DFT results

[HSE06 on r2SCAN geometries] cubic Si [Fd-3m], Nb substituting for Si at an undissociated 60° dislocation, Burgers vector 1/2⟨110⟩, line along ⟨110⟩, glide plane (111), core structure: glide set, with a 5/7 ring and its core atoms paired along the line, one defect per 15.4 Å of line (remark: the same calculation in r2SCAN missed its lab check): segregation energy to the dislocation with EF at VBM + 0.23 eV, sign chosen so that positive means attraction = 1.96 eV, segregation energy to the dislocation with EF at VBM + 0.73 eV, sign chosen so that positive means attraction = 1.70 eV